Crystal  Method  Remark  Result
single adatom of Co on the Ru(0001) substrate capped with one pseudomorphic Pt layer  transition-state theory on RPBE with r²SCAN+rVV10's prefactor  not checked against measurements; the added element's arrangement is assumed; only a scale, as the barrier is under 3 kT  adatom hop rate per path along the easy diffusion direction at 100 °C 1.4e+11 s⁻¹; adatom hop rate per path along the easy diffusion direction at 250 °C 3e+11 s⁻¹; adatom hop rate per path along the easy diffusion direction at 400 °C 4.7e+11 s⁻¹
isolated Mo adatom on W(110) with 25% Cu in the top layer  transition-state theory on PBEsol with r²SCAN+rVV10's prefactor  not checked against measurements; the added element's arrangement is assumed  adatom hop rate per path along the easy diffusion direction at 25 °C 1.3e-05 s⁻¹; adatom hop rate per path along the easy diffusion direction at 100 °C 0.037 s⁻¹; adatom hop rate per path along the easy diffusion direction at 250 °C 330 s⁻¹; adatom hop rate per path along the easy diffusion direction at 400 °C 51000 s⁻¹
isolated Mo adatom on Cu(111) with 25% Mg in the top layer  transition-state theory on RPBE with r²SCAN+rVV10's prefactor  not checked against measurements; the added element's arrangement is assumed  adatom hop rate per path along the easy diffusion direction at 25 °C 760 s⁻¹; adatom hop rate per path along the easy diffusion direction at 100 °C 64000 s⁻¹; adatom hop rate per path along the easy diffusion direction at 250 °C 1e+07 s⁻¹; adatom hop rate per path along the easy diffusion direction at 400 °C 1.6e+08 s⁻¹
isolated Mo adatom on Mo(110) with in-surface Ti at a concentration of 1/4 ML  transition-state theory on RPBE with r²SCAN+rVV10's prefactor  not checked against measurements; the added element's arrangement is assumed  adatom hop rate per path along the easy diffusion direction at 25 °C 5.1e-07 s⁻¹; adatom hop rate per path along the easy diffusion direction at 100 °C 0.0029 s⁻¹; adatom hop rate per path along the easy diffusion direction at 250 °C 55 s⁻¹; adatom hop rate per path along the easy diffusion direction at 400 °C 13000 s⁻¹